## monoclinic Ga2O3, substitutional Te impurity at the O site (Te_O), on O bonded to 3 Ga at 1.91 Å on average, magnetization 1 μB per cell at charge +5 and 0 μB per cell at charge +4
DFT-r2SCAN results
remark: it has rearranged away from the named sites; one charge is never the lowest (negative U); the same atoms are lower as another defect; an unsure charge correction; the host also self-traps holes; such barriers missed their lab check, and real ones can be far lower
classical barrier for hole capture at charge state +4 (configuration-coordinate diagram): 0.16 eV
Marcus-theory energy barrier to hole capture, initial charge +4: 0.16 eV

## low-density non-crystalline InGaZnO4 (mass density 4.75 g/cm³), O atom (neighbours Zn at 1.90 Å (which has 3 O), Ga at 1.94 Å (4 O), Zn at 1.98 Å (4 O), In at 2.48 Å (6 O)), defect-free, melt-quenched sample 2
LAK ΔSCF on r2SCAN geometries results
remark: not checked against measurements; a learned potential made the glass
core-electron binding energy shift ΔCEBE of O 1s from the O mean in the defect-free film: 0.48 eV

## Ru (P6_3/mmc, No. 194), Mn at an Ru lattice site, (0001)⟨11-20⟩ edge dislocation,, 1/3⟨11-20⟩(0001) slip system, line direction ξ = ⟨1-100⟩, 1 defect per 9.3 Å of line length
r2SCAN on PBEsol geometries results
remark: this method missed its lab check in other metals; relaxed with another moment than this method's
E_b to the dislocation, positive if attractive: 0.52 eV

## Si(001)-2×1 with all other surface sites capped by H, band of the antisymmetric deformation of SiH3 bonded to Ge (4 modes per cell) at the reacting site after the step Si2H6(g) → SiH3* + SiH3* (at the two atoms of one dimer (bare Ge and bare Ge)), A_cell = 2.4 nm²
DFT-PBEsol results
remark: not checked against measurements; the product may have lower forms
integrated IR absorption intensity per cell, polarised along the surface normal: 3.6 km/mol

## reaction CHC* → CH* + C* on Co/Si-terminated CoSi(100) precovered with 12.8 Si per nm², lateral cell area: 1.17 nm²
optB88-vdW//rev-vdW-DF2 results
remark: not checked against measurements; the surface itself rearranges; the products may have a lower form, or attract
energy change of the surface reaction, each species adsorbed on its own: 0.53 eV

## missing oxygen atom in amorphous In-Ga oxide with an In-to-Ga atomic ratio of 1:2, structure 5, 180 atoms per cell
DFT-HSE06 results
remark: a learned potential made the glass; not checked against measurements; the RPA puts such levels lower in energy
energy separation E_C − E_T for the +2/0 transition between the lowest-energy sites of the two charge states: -0.17 eV

## bond cleavage in MoCl2* yielding MoCl* and Cl* on the Mo/N-terminated (001) facet of β-phase Mo2N
rev-vdW-DF2 results
d_TS(Mo-Cl), breaking bond: 3.13 Å
magnitude of the imaginary frequency at the transition state in the rigid-slab approximation: 97 cm-1
net Bader charge of the adsorbate at the transition state: -0.79 e
ZPVE correction to the forward barrier height: -0.02 eV

## β-Si3N4 (0001) with surface densities of 6.0 nm⁻² for NH2 and 6.0 nm⁻² for NH, surface N atom (bonded to 2 H and Si, and to Zr of the adsorbate; 0.2 Å above the adsorbate-free surface's top heavy atom) beside the adsorbed product of the step N-H* + Zr(NMe2)4 → N-Zr(NMe2)3* + HNMe2, areal coverage of 0.67 per square nanometer
r2SCAN ΔSCF on r2SCAN+rVV10 geometries results
remark: its lab check passed, but had no case like this; the product may have lower forms
BE(N 1s) relative to E_vac of the surface prior to adsorption (single-line experimental calibration): 402.55 eV
ΔBE(N 1s) vs. the substrate peak: 2.13 eV
initial-state N 1s chemical shift referenced to the substrate signal: 1.42 eV
final-state contribution to the N 1s core-level shift relative to the substrate peak: 0.71 eV

## wurtzite GaN co-doped with Zn (25% of cation sites) and Hf (25% of cation sites), zero external stress, single Ga24Zn12Hf12N48 SQS cell, concerted ferroelectric switching via layered hexagonal geometry
DFT (LDA) results
remark: the same calculation in r2SCAN+rVV10 missed its lab check; real films switch at far lower fields
intrinsic coercive field for forward switching, from the steepest slope of the energy path: 17.0 MV/cm
intrinsic E_c from the steepest slope of the path (backward): 18.0 MV/cm

## dried amorphous SiO2, with strained, exposed Si and 1.4 free OH per nm², Hf atom (bonded to O and 11 C, and to O of the surface) of intact adsorbed Hf(MeCp)2Me(OMe), coverage 0.69 per nm²
r2SCAN on r2SCAN+rVV10 geometries results
remark: one small patch, and a learned potential made the glass; the surface is metastable, as it has a lower form
ground-state Bader charge of Hf: 2.20 e
Bader charge of Hf with the core hole (hole charge included): 2.08 e
increase in the adsorbate's Bader electron population with the core hole (an overestimate of the charge transfer): 0.12

## H-covered AlN(0001), neutral Ga atom on Al's site, H on three top atoms in four, 1.00 nm² cell
RPBE//r2SCAN+rVV10 results
remark: r2SCAN+rVV10 missed its lab check
segregation energy from the fifth atomic layer to the top atomic layer (a covered site) (negative if favourable): -0.64 eV
segregation energy from the fifth atomic layer to the top atomic layer (a threefold site) (negative if favourable): -0.33 eV
segregation energy from the fifth atomic layer to the third atomic layer (negative if favourable): 0.00 eV

## clean (100)-oriented TiN surface, TiCl4 adsorbed on a full inhibitor layer of acetylacetone (enol) (bound by Hacac → C5H7O2* + ½ H2; 3.4 per nm²), slab cell with a surface area of 1.78 nm²
transition-state theory on optB88-vdW//r2SCAN+rVV10 results
remark: not checked against measurements; the adsorbed precursor is ionized, so this holds only at about one per cell; with estimated vibrations
activation energy for molecular desorption from the Arrhenius equation at 250 °C: 0.87 eV
log10 k_des (k_des in s⁻¹) for desorption of the intact molecule at 150 °C: 5.8
log10 k_des (k_des in s⁻¹) for desorption of the intact molecule at 250 °C: 7.8
log10 k_des (k_des in s⁻¹) for desorption of the intact molecule at 350 °C: 9.1

## unpassivated Ir(111) surface, reaction SiH2Cl* → SiH2* + Cl* (further dissociation; following SiH2Cl2 → SiH2Cl* + Cl*; the grafted Si is bonded to two Ir of the surface), lateral cell area of 1.02 nm²
r2SCAN+rVV10 results
remark: not checked against measurements; a ligand had already left the adsorbed group, unlike in the equation; the starting fragment isn't quite the equation's
energy of reaction: 0.01 eV
reaction energy into the product at the optimal site identified: -0.17 eV

## antiperovskite La3AlN (Pm-3m, No. 221), after r2SCAN structural relaxation
r2SCAN + SOC results
remark: without dispersion, so weakly bound layers or chains may lie too far apart
average Fermi velocity: 4.90 ×10⁵ m/s

## cyclo[CH(O)CH2CH2CHCHCH] adsorbed on Mo(110)
optB88-vdW//rev-vdW-DF2 results
remark: the same calculation in rev-vdW-DF2 missed its lab check
reaction energy to form it from the gases H2O, CH4 and H2: 3.46 eV

## decomposition AlH3Cl* → AlH3* + Cl* over Al-terminated γ-TiAl(110)
harmonic transition-state theory on r2SCAN+rVV10//rev-vdW-DF2 results
remark: the same calculation in rev-vdW-DF2 missed its lab check on barriers; a bond is so stretched that an adsorbate may be little more than its pieces; the saddle has no imaginary mode on a rigid slab; the slab's lower magnetic state isn't used
log₁₀ of the forward rate constant k_f (s⁻¹) at 200 °C: 3.0
log₁₀ of the forward rate constant k_f (s⁻¹) at 300 °C: 4.7
log₁₀ of the forward rate constant k_f (s⁻¹) at 400 °C: 5.9